With harmonic transition-state theory on optB88-vdW//rev-vdW-DF2, we obtain for the elementary step COH* → CO* + H* on the Al/Cu-terminated θ-CuAl2(101) surface (remark: the same calculation in rev-vdW-DF2 missed its lab check on barriers) a base-10 logarithm of the forward reaction rate constant in s⁻¹ at 200 °C of 9.2, a base-10 logarithm of the forward reaction rate constant in s⁻¹ at 300 °C of 9.9, a base-10 logarithm of the forward reaction rate constant in s⁻¹ at 400 °C of 10.4 and a log10(k_rev/s⁻¹) at 300 °C, per site at unit coverages of 2.5.
With DD-PBE0 on HSE06 geometries, we obtain for manganese replacing gallium (Mn_Ga) in IGZO (InGaZnO4) (P2/m, No. 10) (Ga and Zn ordered in rows, charge -1, spin 5/2, about Cs symmetry, nucleus: Zn with 4 O at 1.93 to 2.01 Å, 3.33 Å from the atom with the most spin, mean of 2 alike) (remark: the isotropic part lacks core polarization) an isotropic part of the zinc-67 hyperfine coupling of 0.98 MHz and a b(⁶⁷Zn) (hyperfine convention A∥ = a + 2b) of 0.13 MHz.
With LAK on r2SCAN geometries, we obtain for a Zn atom (bonded to 4 O; 2.75 Å from the defect) at an O vacancy holding one H (charge +1; as H on metal; the missing O was bonded to 1 In and 2 Ga; nearest metals Ga at 1.8 Å, In at 2.3 Å, Zn at 2.8 Å, Zn at 2.8 Å and Zn at 3.1 Å) in amorphous In-Ga-Zn oxide (In:Ga:Zn = 1:2:1) (remark: such values missed their lab check; a learned potential made the glass) a ⁶⁷Zn quadrupole coupling C_Q (eQV_zz/h) of 13.0 MHz.
With LAK on r2SCAN geometries, we obtain for an In atom (bonded to 5 O; 3.31 Å from the defect) at two interstitial H from a split H2 (charge 0; as one H on metal and a hydroxyl; the metals nearest to either H are In at 1.9 Å, In at 2.0 Å, In at 2.5 Å, In at 2.6 Å and In at 2.7 Å) in amorphous indium gallium zinc oxide with an atomic ratio of In:Ga:Zn = 10:1:1 (remark: such values missed their lab check, which had only other elements; a learned potential made the glass) a QCC C_Q for In-115 of -372 MHz.
Calculations on Ar at a vacancy trap site in cobalt (Co) (Fm-3m, No. 225) (ferromagnetic, Ar next to 12 Co, including the vacancy's formation, Ar taken from Ar gas) with RPBE (remark: not checked against measurements) yield a solution energy without ZPE correction of 7.77 eV and a solution energy E_sol including zero-point energy of 7.79 eV.
With rev-vdW-DF2//r2SCAN+rVV10, we obtain for the reaction NH3(g) → N(surface) + 3/2 H2(g) on N-covered Rh(111) at a coverage of 5.4 N atoms/nm², starting from the clean surface (0.75 nm² cell) (remark: r2SCAN+rVV10 missed its lab check; r2SCAN+rVV10's magnetism here may be an artefact) an avg. reaction energy, zero to current coverage of 0.49 eV.
With transition-state theory on RPBE//r2SCAN+rVV10, we obtain for the reaction O-BCl2* + H2O2 → O-BCl(OOH)* + HCl (co-reactant's ligand exchange; following O-H* + BCl3 → O-BCl2* + HCl; the grafted B is bonded to one O of the surface) on (101)-oriented alpha-cristobalite SiO2 with a silanol number of 4.9 OH/nm2 (all single silanols) (1.63 nm² cell) (remark: r2SCAN+rVV10 missed its lab check on barriers) a log10 of the reaction rate per free site (s⁻¹) from the gas phase at 1 Torr and 100 °C of -2.4, a log10 of the reaction rate per free site (s⁻¹) from the gas phase at 1 Torr and 200 °C of -2.0, a log10 of the reaction rate per free site (s⁻¹) from the gas phase at 1 Torr and 300 °C of -1.7 and a log10 of the reaction rate per free site (s⁻¹) from the gas phase at 1 Torr and 400 °C of -1.5.
Calculations on a C atom (in C2H5; bonded to 2 H and C, and to Ir of the surface; one of 2 alike) of reacted GaEt3 (split into C2H5Ga (on Ir) and 2 × C2H5 (on Ir)) on adsorbate-free Ir(111) (coverage 0.98 per nm²) with r2SCAN+rVV10 (remark: other products may be lower) yield a carbon–hydrogen bond length of 1.09 Å, a bond length d(C-C) of 1.51 Å, a d(C–Ir_surf) of 2.12 Å and a vertical offset Δz from the highest non-H atom of the pre-adsorption surface of 2.3 Å.
Calculations on MoOF4* → MoOF3* + F* on Mo(321) with r2SCAN+rVV10//rev-vdW-DF2 (remark: the same calculation in rev-vdW-DF2 missed its lab check; it probably has a faster way to split; no saddle, as the path falls straight to the products; further bonds break past the saddle; the top lies below the separated reactants or products) yield an E_a along the proposed path (from the adsorbed reactant) of -0.07 eV and a maximum energy along the proposed reaction path, relative to the gas-phase reactant of -5.16 eV.
Calculations on manganese replacing aluminum (Mn_Al) in alpha-aluminium oxide (R-3c, No. 167) (charge 0, spin 2, about C1 symmetry, nucleus: O with 3 Al at 1.83 to 1.95 Å and 1 Mn at 1.97 Å, 1.97 Å from the atom with the most spin) with PBEsol on HSE06 geometries yield a ¹⁷O hyperfine coupling (A_xx + A_yy + A_zz)/3 of -10.3 MHz, a ¹⁷O anisotropic hfi parameter (A∥ − a)/2 of -1.34 MHz, a ¹⁷O quadrupole coupling constant of 2.08 MHz and a N↑ − N↓ in the atom's Voronoi cell of 0.093 electrons.
Calculations on Hf on Si's site next to a vacancy of N in β-Si3N4 (P63/m) (in its lowest form at each charge) with HSE (remark: not checked against measurements) yield a change in charged-state formation energy at E_F = VBM, q = -1, hydrostatic ΔV/V = -1.5% of 204 meV, a change in charged-state formation energy at E_F = VBM, q = -1, hydrostatic ΔV/V = +1.5% of -214 meV, a change in defect formation energy at -2% biaxial strain in the (001) plane for charge state -1, with the Fermi level at the VBM of 383 meV, a change in defect formation energy at +2% biaxial strain in the (001) plane for charge state -1, with the Fermi level at the VBM of -547 meV, a ΔE_form (-1% strain, uniaxial stress ∥ [100], q = -1, E_F at VBM, most stable orientation) of 27 meV and a ΔE_form (+1% strain, uniaxial stress ∥ [100], q = -1, E_F at VBM, most stable orientation) of -147 meV.
Calculations on an O atom (bonded to 2 Ga and 1 Zn; 2.85 Å from the defect) at an O vacancy (charge 0; the missing O was bonded to 3 Ga; nearest metals Ga at 1.4 Å, Ga at 1.7 Å, Ga at 2.4 Å, Zn at 3.4 Å and Zn at 3.7 Å) in amorphous Ga-Zn mixed oxide with a molar Ga-to-Zn ratio of 1:2 with LAK on r2SCAN geometries (remark: such values missed their lab check; a learned potential made the glass; includes a lasting rearrangement of the glass) yield a ¹⁷O quadrupole coupling constant (C_Q) of 4.95 MHz.
Calculations on the Hf-O bond-breaking step in the wet etch of Hf(OSiH3)2(OH)-OSiH3 (cluster model of Hf silicate) by aqueous H2O2 (O-O bond retained) (3 further explicit waters, etchant at 1 mol/L, an alternative to the lowest path found, a path on which the metal first binds the new group) with ωB97M-V/SMD//B3LYP-D4 (remark: this method missed its lab check; the metal has fewer neighbors than in many solids, so may react far more easily than its film; the metal may hold too few waters; ωB97M-V's barriers on metals are below measured ones; forms with a further bridge, which can be much lower, were left out) yield a ΔG‡ at 25 °C (maximum rise in G from the reactants or any prior minimum) of 57.0 kJ/mol.
With r2SCAN + T-matrix and Boltzmann transport, we obtain for copper replacing carbon (Cu_C) in 3C-silicon carbide (F-43m, No. 216) (charge +2, 1 unpaired electron, no free-carrier scattering, 1e20 defects/cm³) (remark: this method missed its lab check on dopants that give free carriers; the defect's scattering is probably a little low; leaves out scattering by the defect's spin or reorientation; may not be converged in the phonon mesh; rough, as its electronic state depends on the k-points) a phonon thermal conductivity k_ph at 300 K for a Casimir length of 20 nm of 26.6 W/m·K, a phonon thermal conductivity k_ph at 300 K for a Casimir length of 100 nm of 50.9 W/m·K and a phonon thermal conductivity k_ph at 300 K for a Casimir length of 1000 nm of 72.1 W/m·K.
With ωB97M-V/C-PCM//B3LYP-D4, we obtain for the aqueous Hf(OH)3-OHf(OH)3 + OH⁻ reaction (Hf–O cleavage, HfO2 cluster model) (4 further explicit waters, etchant at 1 mol/L, hydrolysis) (remark: this method missed its lab check; the metal has fewer neighbors than in many solids, so may react far more easily than its film; the metal may hold too few waters; ωB97M-V's barriers on metals are below measured ones; forms with a further bridge, which can be much lower, were left out) a ΔG‡ at 25 °C (maximum rise in G from the reactants or any prior minimum) of 53.3 kJ/mol and a log10 of the reaction rate per bond in 1/s from the Eyring equation at 25 °C with 1 M etchant of 3.5.
Calculations on antipolar orthorhombic (Pbca) Hf0.5Zr0.5O2 with N on 3.12% of the anion sites and compensating vacancies on 1.56% of the O sites (clamped to the polar phase's (001) plane at -2% biaxial strain, in its own lowest orientation, one quasi-random Hf16Zr16O61N2 cell) with r2SCAN+rVV10 yield an effective coordination number of nitrogen of 3.8 and a mean bond distance of N to its bonded neighbours of 2.124 Å.
With r2SCAN-D4/SMD//B3LYP-D4 with 12 explicit outer waters, we obtain for the reaction [Co(C6H6O7)(H2O)3]⁺(aq) ⇌ [Co(C6H5O7)(H2O)3](aq) + H⁺(aq) (ligand, in any protonation state: citrate) (remark: the same calculation in ωB97M-V/SMD missed its lab check; the method's mean absolute error on like measurements is 2.6 log units; a species may have a lower form) a dissociation constant (pKa, 25 °C) of -1.9.
With r²SCAN, we obtain for a fluorine–titanium defect pair (F_O–Ti_Hf) in hafnium orthosilicate (HfSiO4) (I4_1/amd, No. 141) (charge +1, atom: F with 1 Si at 1.66 Å and 1 Hf at 2.22 Å, part of the defect) a ground-state Bader charge of F of -0.86 e.
With HISS, we obtain for missing O atom near the interface of amorphous HfO2 with amorphous Al2O3 (1.9 Å into the amorphous HfO2 from interface 1, total charge +2, reaction: H in the O vacancy + H on a nearby anion → the vacancy + H2) (remark: one path at one site in one model; the vacancy has moved by the end; the reactants have a lower arrangement; not checked against measurements) an energy of reaction (final minus initial state) of -1.91 eV.
With HSE06 on r2SCAN geometries, we obtain for a Ga atom (neighbours O at 1.88, 1.92, 1.96 and 1.97 Å; H at 1.68 Å; nearest metal Zn at 2.78 Å; 1.68 Å from the defect) at an O vacancy with one H 2.3 Å away (charge 0; as H on metal; the missing O was bonded to 3 Ga; the metals nearest to the vacant site are Ga at 1.8 Å, Ga at 2.0 Å, Ga at 2.2 Å, Ga at 3.1 Å and Zn at 3.4 Å) in amorphous Ga-Zn mixed oxide with a molar Ga-to-Zn ratio of 5:1 (remark: a learned potential made the glass; this form is never the stable one in HSE06) a s-orbital spin population in the atom's PAW sphere of -0.002 electrons, a spin-up minus spin-down p occupancy of the atom's PAW sphere of 0.004 electrons and a l = 2 spin population in the atom's PAW augmentation sphere of 0.006 electrons.
With r2SCAN+rVV10, we obtain for a top Ge atom (originally bonded to 5 O) carrying 4 HCOO (the surface has 4 H on its O atoms) on bare rutile GeO2(110) (1.43 nm² cell) (remark: a state may be metastable; sensitive to the slab's thickness) a Bader charge of the Ge atom of 2.55 e, a summed ligand Bader charge of -2.59 e, an outward atomic displacement of Ge of 3.25 Å, a bond length from the Ge atom to its nearest bonded surface atom of 1.82 Å and a number of bonds still linking the Ge atom to the surface of 1.
With optB88-vdW//rev-vdW-DF2, we obtain for the dissociation of adsorbed CH3CH2CH2 into adsorbed CH3CHCH2 and H on the Hf/N-terminated HfN(100) surface (remark: the same calculation in rev-vdW-DF2 missed its lab check) an energy barrier for the surface reaction from the adsorbed initial state of 0.98 eV.
Calculations on As on Ga's site next to B on Ga's site in zinc-blende GaAs (F-43m) (charge +2, Cs symmetry, local vibrational mode: the highest of 3) with PBEsol at r2SCAN's lattice yield a harmonic wavenumber for a supercell of 64 lattice sites with single-k-point sampling of 536 cm⁻¹.
Calculations on the aqueous Si(GeH3)(OH)2-GeH3 + HF2⁻ reaction (Si–Ge cleavage, SiGe cluster model) (6 further explicit waters, etchant at 1 mol/L, associative path) with ωB97M-V/C-PCM//B3LYP-D4 (remark: this method missed its lab check; ωB97M-V's barriers for Ge and SiGe are far above those from measured etch rates) yield a ΔG‡ at 25 °C (maximum rise in G from the reactants or any prior minimum) of 45.2 kJ/mol and a log10 of the reaction rate per bond in 1/s from the Eyring equation at 25 °C with 1 M etchant of 4.9.